ZrYb$_{4}$N$_{4}$ (C2/m), (0 0 1) slab by DFT (r2SCAN) => surface energy 0.94 J/m2